First-principles data

Task: estimate the r2SCAN+U result for NiFeNbO₄F₂ (Pm).
Answer: incompressibility 164 GPa